Q: What does CCSD(T)//ωB97X-D3(BJ) give for gaseous AlMe(acac) (name: (acetylacetonato)(methyl)aluminium) (remark: not checked against measurements)?
A: The vertical ionization energy is 6.09 eV, the adiabatic ionization energy is 4.92 eV and the vertical electron affinity is 0.39 eV.

Task: estimate the CCSD(T)//ωB97X-D3(BJ) result for gaseous RhCp(N2) (name: (cyclopentadienyl)(dinitrogen)rhodium) (remark: not checked against measurements; a ground state's spin is unsure).
Answer: vertical ionization energy 6.66 eV, adiabatic ionization energy 6.41 eV, vertical electron affinity 0.96 eV and adiabatic electron affinity 1.28 eV

Task: estimate the B2GP-PLYP-D3(BJ)//ωB97X-D3(BJ) result for gaseous FeCpMe(CO)2 (name: dicarbonyl(cyclopentadienyl)(methyl)iron) (remark: not checked against measurements; spin-contaminated).
Answer: vertical ionization energy 7.95 eV, adiabatic ionization energy 7.91 eV and anion vertical detachment energy 0.54 eV

Task: estimate the r2SCAN-D4//ωB97X-D3(BJ) result for gaseous YCp2H (name: bis(cyclopentadienyl)hydridoyttrium) (remark: not checked against measurements).
Answer: vertical ionization energy 7.97 eV, adiabatic ionization energy (the cation is rearranged) 6.80 eV, adiabatic electron affinity 0.44 eV and anion vertical detachment energy 0.51 eV

Q: What does PBE0-D3(BJ)//ωB97X-D3(BJ) give for gaseous V(SiMe3)Cl3 (name: trichloro(trimethylsilyl)vanadium) (remark: not checked against measurements)?
A: The vertical ionization energy is 8.27 eV, the adiabatic ionization energy (the cation is rearranged) is 6.54 eV, the vertical electron affinity is 2.52 eV, the adiabatic electron affinity is 3.13 eV and the anion vertical detachment energy is 3.58 eV.

Task: estimate the PBE0-D3(BJ)//ωB97X-D3(BJ) result for gaseous MnCp(CO)2(PF3) (name: dicarbonyl(cyclopentadienyl)(trifluorophosphine)manganese) (remark: not checked against measurements; the double hybrid and the other functionals disagree).
Answer: vertical ionization energy 8.00 eV, adiabatic ionization energy 7.59 eV, adiabatic electron affinity 0.46 eV and anion vertical detachment energy 1.03 eV

Task: estimate the CCSD(T)//ωB97X-D3(BJ) result for gaseous AlMe2(NEt2) (name: (diethylamido)dimethylaluminium).
Answer: vertical ionization energy 8.09 eV

Task: estimate the ωB97M-V//ωB97X-D3(BJ) result for gaseous Nb(O)HEt2 (name: diethylhydridooxoniobium) (remark: not checked against measurements).
Answer: vertical ionization energy 8.94 eV, adiabatic ionization energy (the cation is rearranged) 7.06 eV, adiabatic electron affinity (the anion is rearranged) 0.83 eV and anion vertical detachment energy (the anion is rearranged) 1.27 eV

Q: What does PBE0-D3(BJ)//ωB97X-D3(BJ) give for gaseous La(OH)(OiPr)2 (name: hydroxodiisopropoxolanthanum) (remark: not checked against measurements; an electronic state is unsure)?
A: The vertical ionization energy is 8.55 eV.

Task: estimate the PBE0-D3(BJ)//ωB97X-D3(BJ) result for gaseous La(NCO)3 (name: tris(isocyanato)lanthanum) (remark: not checked against measurements).
Answer: vertical ionization energy 9.92 eV, adiabatic ionization energy 9.49 eV, vertical electron affinity 1.53 eV, adiabatic electron affinity 1.61 eV and anion vertical detachment energy 1.88 eV

Task: estimate the r2SCAN-D4//ωB97X-D3(BJ) result for gaseous Nb(tBu)Cl4 (name: (tert-butyl)tetrachloroniobium) (remark: not checked against measurements).
Answer: vertical ionization energy 9.28 eV, adiabatic ionization energy (the cation is in loosely held pieces) 7.47 eV, vertical electron affinity 2.17 eV, adiabatic electron affinity 2.57 eV and anion vertical detachment energy 2.70 eV

Q: What does PBE0-D3(BJ)//ωB97X-D3(BJ) give for gaseous Pt(OH)(acac) (name: (acetylacetonato)(hydroxo)platinum) (remark: not checked against measurements)?
A: The vertical ionization energy is 8.06 eV, the adiabatic ionization energy is 7.65 eV, the vertical electron affinity is 0.99 eV, the adiabatic electron affinity is 1.51 eV and the anion vertical detachment energy is 2.20 eV.

Q: What does CCSD(T)//ωB97X-D3(BJ) give for gaseous SnCl2(OMe2) (name: dichloro(dimethyl ether)tin) (remark: not checked against measurements)?
A: The vertical ionization energy is 9.34 eV, the adiabatic ionization energy is 8.78 eV, the adiabatic electron affinity (the anion is in loosely held pieces) is 1.07 eV and the anion vertical detachment energy (the anion is in loosely held pieces) is 1.93 eV.

Task: estimate the CCSD(T)//ωB97X-D3(BJ) result for gaseous SiF3(NHtBu) (name: (tert-butylamino)trifluorosilane) (remark: not checked against measurements).
Answer: vertical ionization energy 9.94 eV and adiabatic ionization energy 9.30 eV

Task: estimate the CCSD(T)//ωB97X-D3(BJ) result for gaseous Ta(vinyl)F4 (name: tetrafluoro(vinyl)tantalum) (remark: not checked against measurements).
Answer: vertical ionization energy 11.34 eV, adiabatic ionization energy 9.88 eV, vertical electron affinity 0.61 eV, adiabatic electron affinity 1.23 eV and anion vertical detachment energy 1.69 eV

Task: estimate the B2GP-PLYP-D3(BJ)//ωB97X-D3(BJ) result for gaseous WCl5(NHtBu) (name: (tert-butylamido)pentachlorotungsten) (remark: not checked against measurements).
Answer: vertical ionization energy 9.75 eV, vertical electron affinity 3.24 eV, adiabatic electron affinity 3.50 eV and anion vertical detachment energy 3.62 eV

Q: What does PBE0-D3(BJ)//ωB97X-D3(BJ) give for gaseous SeMe(NEt2) (name: (diethylamido)(methyl)selenium) (remark: not checked against measurements)?
A: The vertical ionization energy is 8.06 eV, the adiabatic electron affinity (the anion is in loosely held pieces) is 0.25 eV and the anion vertical detachment energy (the anion is in loosely held pieces) is 2.21 eV.

Task: estimate the ωB97M-V//ωB97X-D3(BJ) result for gaseous Mg(EtCp)(OH) (name: (ethylcyclopentadienyl)(hydroxo)magnesium) (remark: not checked against measurements).
Answer: vertical ionization energy 8.50 eV and adiabatic ionization energy 8.11 eV

Task: estimate the r2SCAN-D4//ωB97X-D3(BJ) result for gaseous Pt(CO)2(NMe3) (name: dicarbonyl(trimethylamine)platinum) (remark: not checked against measurements).
Answer: vertical ionization energy 7.87 eV, adiabatic ionization energy 7.24 eV, adiabatic electron affinity (the anion is in loosely held pieces) 0.69 eV and anion vertical detachment energy (the anion is in loosely held pieces) 1.37 eV

Q: What does B2GP-PLYP-D3(BJ)//ωB97X-D3(BJ) give for gaseous Fe(acac)3 (name: tris(acetylacetonato)iron) (remark: not checked against measurements)?
A: The vertical ionization energy is 8.18 eV, the vertical electron affinity is 1.53 eV and the anion vertical detachment energy is 2.49 eV.

Q: What does PBE0-D3(BJ)//ωB97X-D3(BJ) give for gaseous Cu(OH)(iPr-amd) (name: (N,N'-diisopropylacetamidinato)(hydroxo)copper) (remark: not checked against measurements)?
A: The vertical ionization energy is 7.36 eV, the adiabatic ionization energy is 7.13 eV and the anion vertical detachment energy (the anion is rearranged) is 2.78 eV.

Q: What does B2GP-PLYP-D3(BJ)//ωB97X-D3(BJ) give for gaseous ScEt2(OH) (name: diethyl(hydroxo)scandium) (remark: not checked against measurements)?
A: The vertical ionization energy is 7.90 eV, the adiabatic ionization energy is 7.24 eV, the adiabatic electron affinity (the anion is rearranged) is 0.34 eV and the anion vertical detachment energy (the anion is rearranged) is 0.74 eV.

Q: What does r2SCAN-D4//ωB97X-D3(BJ) give for gaseous Sc(tBu)Cl2 (name: (tert-butyl)dichloroscandium) (remark: not checked against measurements)?
A: The vertical ionization energy is 8.11 eV, the adiabatic ionization energy (the cation is rearranged) is 7.35 eV, the vertical electron affinity is 0.76 eV, the adiabatic electron affinity is 1.18 eV and the anion vertical detachment energy is 1.58 eV.

Q: What does PBE0-D3(BJ)//ωB97X-D3(BJ) give for gaseous Hf(iPr)(NMe2)3 (name: tris(dimethylamido)(isopropyl)hafnium) (remark: not checked against measurements)?
A: The vertical ionization energy is 7.20 eV and the adiabatic ionization energy is 6.76 eV.